Simulation summary

At the DFT-r2SCAN level, N on O's site next to P on Si's site in HfSiO4 (I41/amd) (charge +1, Cs symmetry, atom: the defect's P, with 3 O and 1 N as neighbours) shows a single-atom (Einstein) wavenumber (stiffest axis, with all other atoms held) of 781 cm-1, a single-atom (Einstein) wavenumber (middle axis, with all other atoms held) of 692 cm-1 and a single-atom (Einstein) wavenumber (softest axis, with all other atoms held) of 662 cm-1.
At the DFT-r2SCAN level, the N–Ge complex (Nᵢ–Ge_Ga) in gallium nitride (GaN) (charge +1, C1 but nearly Cs symmetry, atom: the defect's N, with 1 N, 1 Ge and 1 Ga as neighbours) shows a single-atom (Einstein) wavenumber (stiffest axis, with all other atoms held) of 956 cm-1, a single-atom (Einstein) wavenumber (middle axis, with all other atoms held) of 770 cm-1 and a single-atom (Einstein) wavenumber (softest axis, with all other atoms held) of 269 cm-1.
According to DFT-r2SCAN, S on Si's site in diamond cubic Si (Fd-3m) (charge +2, Td symmetry, atom: the defect's S, with 4 Si as neighbours) has a single-atom (Einstein) wavenumber (stiffest axis, with all other atoms held) of 238 cm-1, a single-atom (Einstein) wavenumber (middle axis, with all other atoms held) of 238 cm-1, a single-atom (Einstein) wavenumber (softest axis, with all other atoms held) of 237 cm-1 and a single-atom (Einstein) wavenumber (stiffest axis, with all other atoms held, 64-site cell, one k-point) of 241 cm-1.
According to RPBE at r²SCAN's lattice, Si on Ga's site next to a vacancy of Ga in β-Ga2O3 (C2/m) (charge -2, at a 4-fold site of Ga, Ci but nearly C2h symmetry, atom: the defect's Si, with 6 O as neighbours) has a single-atom (Einstein) wavenumber (stiffest axis, with all other atoms held) of 595 cm-1.
At the DFT-r2SCAN level, Al on Ti's site next to interstitial H in rutile TiO2 (P42/mnm) (charge 0, C1 symmetry, atom: the defect's H, with 1 O and 1 Ti as neighbours) (remark: the perfect host has unstable modes in r2SCAN) shows a single-atom (Einstein) wavenumber (stiffest axis, with all other atoms held) of 3451 cm-1, a single-atom (Einstein) wavenumber (middle axis, with all other atoms held) of 1042 cm-1 and a single-atom (Einstein) wavenumber (softest axis, with all other atoms held) of 751 cm-1.
At the DFT-r2SCAN level, the O–O complex (Oᵢ–Oᵢ) in hafnium oxide (HfO₂) (#29) (charge -4, at a 3-fold site of O, C1 symmetry, atom: the defect's O with the shorter distance to its nearest Hf, with 3 Hf and 4 O as neighbours) shows a single-atom (Einstein) wavenumber (stiffest axis, with all other atoms held) of 693 cm-1, a single-atom (Einstein) wavenumber (middle axis, with all other atoms held) of 553 cm-1 and a single-atom (Einstein) wavenumber (softest axis, with all other atoms held) of 418 cm-1.
According to DFT-r2SCAN, C on N's site next to Mg on B's site in BN (F-43m) (charge -1, C3v symmetry, atom: the defect's C, with 3 B and 1 Mg as neighbours) has a single-atom (Einstein) wavenumber (stiffest axis, with all other atoms held) of 1005 cm-1, a single-atom (Einstein) wavenumber (middle axis, with all other atoms held) of 992 cm-1 and a single-atom (Einstein) wavenumber (softest axis, with all other atoms held) of 942 cm-1.
At the DFT-r2SCAN level, Mg on Al's site next to N on O's site in α-Al2O3 (R-3c) (charge +1, C1 symmetry, atom: the defect's N, with 1 O, 2 Al and 1 Mg as neighbours) shows a single-atom (Einstein) wavenumber (stiffest axis, with all other atoms held) of 737 cm-1, a single-atom (Einstein) wavenumber (middle axis, with all other atoms held) of 623 cm-1 and a single-atom (Einstein) wavenumber (softest axis, with all other atoms held) of 472 cm-1.
At the RPBE at r²SCAN's lattice level, the O–B complex (O_C–B_C) in 4H-silicon carbide (4H polytype, charge 0, Cs symmetry, atom: the defect's B, with 4 Si as neighbours) shows a single-atom (Einstein) wavenumber (stiffest axis, with all other atoms held) of 838 cm-1.
At the DFT-r2SCAN level, interstitial O in bixbyite In2O3 (Ia-3) (charge -2, C3 symmetry, atom: the defect's O, with 4 In and 6 O as neighbours) shows a single-atom (Einstein) wavenumber (stiffest axis, with all other atoms held) of 543 cm-1, a single-atom (Einstein) wavenumber (middle axis, with all other atoms held) of 543 cm-1 and a single-atom (Einstein) wavenumber (softest axis, with all other atoms held) of 418 cm-1.
At the DFT-r2SCAN level, the H–Mg complex (Hᵢ–Mg_Al) in rhombohedral perovskite lanthanum aluminate (charge 0, C1 symmetry, atom: the defect's H, with 1 O, 1 Mg and 2 La as neighbours) (remark: may depend on the cell's size and k-points) shows a single-atom (Einstein) wavenumber (stiffest axis, with all other atoms held) of 3046 cm-1, a single-atom (Einstein) wavenumber (middle axis, with all other atoms held) of 1270 cm-1 and a single-atom (Einstein) wavenumber (softest axis, with all other atoms held) of 1146 cm-1.
At the DFT-r2SCAN level, the H–O complex (Hᵢ–O_S) in molybdenite (molybdenum disulfide) (#194) (2H polytype, at the measured lattice, charge 0, Cs symmetry, atom: the defect's H, with 1 O as neighbours) shows a single-atom (Einstein) wavenumber (stiffest axis, with all other atoms held) of 3441 cm-1, a single-atom (Einstein) wavenumber (middle axis, with all other atoms held) of 759 cm-1 and a single-atom (Einstein) wavenumber (softest axis, with all other atoms held) of 613 cm-1.